Computed values

According to hybrid DFT (HSE06), interstitial H near the interface of amorphous HfO2 on amorphous InGa3Zn2O8 (6.3 Å into the amorphous InGa3Zn2O8 from interface 1, bonded to 1 O at charge +1, bonded to 1 Ga + 1 Zn at charge -1) (remark: one site in one model; shallow levels aren't counted; includes a wider rearrangement of the stack) has a stable charge across the gap of amorphous InGa3Zn2O8 of 1 e.